Computed values

Within r²SCAN, interstitial F at the Σ3 (111)[1-10] symmetric tilt grain boundary in CsCl-type RhAl (most stable interstitial site, one solute atom per 0.61 nm²) (remark: not checked against measurements) is found to have a segregation energy, E_seg, with the solute at an interstitial site in bulk RhAl as reference (negative for attraction) of -2.11 eV.